Simulation summary

Q: What does PET-OMat-S (machine-learned potential) give for SrCaCl4 (space group P4/mmm)?
A: The average volume per atom is 27.4 Å^3/atom.

Q: What does HSE06 hybrid DFT give for Li3N (space group Pm-3m) (-1.5% uniaxial strain along [001])?
A: The computed smallest direct gap is 2.583 eV.

Q: What does DFT (PBEsol) give for Ba4Mg2PtAuSn4 (space group Imm2)?
A: The average volume per atom is 31.7 Å^3/atom.

Q: What does BEEF-vdW give for magnesium metastannate (MgSnO3) (space group P21/m) ([010] axis strained uniaxially by -0.8%) (remark: without LO-TO splitting)?
A: The highest phonon wavenumber at q = 0 (without LO–TO splitting) is 679 cm⁻¹.

Q: What does r2SCAN meta-GGA give for CoSnSi (space group F-43m) (on the lattice of CoAlSi)?
A: The average nearest-neighbor distance is 2.362 Å and the average Sn-site bond length (4 nearest neighbors) is 2.362 Å.

Q: What does sX-LDA give for In2PAs (space group P21/m)?
A: The computed smallest direct gap is 0.543 eV.

Task: estimate the DFT (PBEsol) result for CsNaHgO2 (space group I4mm).
Answer: minimum optical phonon frequency ω_min at the Γ point (imaginary modes negative) -116.5 cm⁻¹, mean clamped-ion dielectric constant 3.352 and directionally averaged long-wavelength refractive index 1.831

Task: estimate the r2SCAN meta-GGA result for TaNiSi (space group F-43m) (remark: doubtful).
Answer: total EPC strength λ 1.207 and mean free path of electrons at room temperature 1.468 nm

Q: What does SOGGA give for SnHfSi2O8 (space group P2/m)?
A: The directionally averaged hole effective mass (harmonic mean) is 1.457 m_e.

Task: estimate the optB88-vdW result for CsLiPbF6 (space group P312).
Answer: average volume per atom 19.5 Å^3/atom

Q: What does PET-MAD-S 1.6 (machine-learned potential) give for Be2PbS3 (space group P-3m1)?
A: The c44 is 34.29 GPa, the Hill-averaged Poisson ratio is 0.351, the polycrystalline longitudinal sound velocity is 4.933 km s⁻¹, the vt (polycrystal) is 2.364 km s⁻¹ and the Debye temperature (elastic) is 311.8 K.

Q: What does HSE03 give for LaPdGaN (space group P4/nmm)?
A: The DOS within ~0.2 eV of EF is 0.325 states/eV per atom.

Q: What does HSE06 hybrid DFT give for Rb2TlPO4 (space group I-42m)?
A: The computed smallest direct gap is 4.452 eV.

Task: estimate the HISS result for orthorhombic perovskite potassium metaniobate (+2.25% shear, axes [001] and [100]).
Answer: computed VBM–CBM gap 4.21 eV

Q: What does LAK give for dimolybdenum boride (Mo2B) (space group P-31m)?
A: The DOS within ~0.4 eV of EF is 0.484 states/eV per atom.

Q: What does HSE06 hybrid DFT give for fergusonite lutetium orthoniobate (+1% biaxial strain parallel to (001))?
A: The minimum optical phonon frequency ω_min at the Γ point (imaginary modes negative) is 107.5 cm⁻¹.

Task: estimate the Stillinger-Weber (force field) result for HgZnSeS (space group Cc) ([010] axis strained uniaxially by -1.2%).
Answer: minimum optical phonon frequency ω_min at the Γ point (imaginary modes negative) 77.81 cm⁻¹

Q: What does DFT (PBEsol) give for K2HfNbO6 (space group Fm-3m)?
A: The bulk modulus B is 170 GPa.

Q: What does HSE06 hybrid DFT give for SrInO6I (space group P312)?
A: The ΔHf is -1.45 eV per atom.

Task: estimate the vdW-DF-cx result for TaCu2 (space group Fmmm).
Answer: computed VBM–CBM gap 0.00 eV

Task: estimate the PET-MAD-S 1.6 (machine-learned potential) result for In5PSb4 (space group Imm2).
Answer: bulk modulus B 46 GPa

Q: What does DFT (PBEsol) give for CaPdAuZn (space group R3m)?
A: The minimum optical phonon frequency ω_min at the Γ point (imaginary modes negative) is 73.21 cm⁻¹, the ab-plane electron-phonon resistivity at room temperature is 7.604 μΩ·cm, the phonon resistivity ρph parallel to c at room temperature is 20.68 μΩ·cm, the total EPC strength λ is 0.303 and the mean free path of electrons at room temperature is 13.00 nm.

Q: What does r2SCAN meta-GGA give for TaAu (space group P4/nmm) ([100] axis strained uniaxially by -1.2%)?
A: The computed VBM–CBM gap is 0.00 eV.

Task: estimate the BLYP result for 2H-YCuO2 (space group P63/mmc) (+1% biaxial strain parallel to (0001)).
Answer: E(ε) − E(0) 1.461 meV/atom and average of the two in-plane principal stresses (tension taken as positive) 1.747 GPa

Q: What does DFT (PBEsol) give for Ba4Zr3PbO12 (space group Im-3m) (+0.8% uniaxial strain along [111]) (remark: without LO-TO splitting)?
A: The highest phonon wavenumber at q = 0 (without LO–TO splitting) is 755 cm⁻¹.

Task: estimate the DFT (PBEsol) result for V3Mo5 (space group P4/mmm) (remark: without LO-TO splitting).
Answer: highest phonon wavenumber at q = 0 (without LO–TO splitting) 309 cm⁻¹

Q: What does r2SCAN meta-GGA give for MoHfFeAl (space group P4mm)?
A: The magnetic moment is 0.43 μ_B/atom.

Task: estimate the optPBE-vdW result for SrPbCu2O2Te2 (space group P3m1).
Answer: ΔHf -1.02 eV per atom

Task: estimate the r2SCAN meta-GGA result for In2Al3As5 (space group I-4m2) (pressure: 1 GPa).
Answer: minimum optical phonon frequency ω_min at the Γ point (imaginary modes negative) 50.20 cm⁻¹

Task: estimate the DFT-LDA result for AuSnBi (space group F-43m).
Answer: DOS within ~0.2 eV of EF 0.367 states/eV per atom and average Fermi velocity 7.769 10⁵ m/s

Task: estimate the r2SCAN+rVV10 result for Rb2MnI5Br (space group I4mm).
Answer: magnetic moment 0.35 μ_B/atom

Task: estimate the optB88-vdW result for CsIrSe2 (space group P63/mmc).
Answer: average volume per atom 26.2 Å^3/atom